Calculated properties

Compound; System; Theory; Remark; Result
amorphous Ta65Sc35 oxide; -; r2SCAN+rVV10; a learned potential made the glass; "Cahill-Pohl minimum thermal conductivity at 300 K 0.89 W/(m K); Cahill-Pohl minimum thermal conductivity at high temperature 0.98 W/(m K); longitudinal speed of sound 4.68 km/s; transverse speed of sound 2.52 km/s"
In0.79Zn0.11Zr0.1O1.5 glass; -; r2SCAN+rVV10; "a learned potential made the glass; this method failed its lab check; its conductivities tend to be low"; Allen-Feldman thermal conductivity (600 K) 0.921 W/(m K)
In0.57Hf0.25Al0.18O1.625 glass; -; r2SCAN+rVV10; "a learned potential made the glass; this method failed its lab check; its conductivities tend to be low"; Allen-Feldman thermal conductivity (600 K) 0.871 W/(m K)
Sn0.08Te0.85S0.07 glass; -; r2SCAN with HSE06's shift; "a learned potential made the glass; this method failed a lab check: Tauc gap, between like materials"; calculated Tauc gap 0.412 eV
Ge0.27Si0.14Sb0.11Se0.48 glass; -; hybrid DFT (HSE06); a learned potential made the glass; calculated gap without tail states 1.817 eV
Ge–O glass (33.3 at.% Ge and 66.7 at.% O); F_i defect, site average at EF = Ev, μ from the F2 molecule; DFT (r2SCAN); "the same calculation in HSE06 failed its lab check; a learned potential made the glass"; "formation energy (charge 0) -0.56 eV; formation energy (charge -1) 0.36 eV"
Ge0.34Se0.66 glass; -; hybrid DFT (HSE06); a learned potential made the glass; calculated gap without tail states 2.329 eV
amorphous Si50Na35K15 oxide; -; r2SCAN+rVV10; "a learned potential made the glass; the cells have voids"; "electronic dielectric constant 2.24; static dielectric constant 6.22"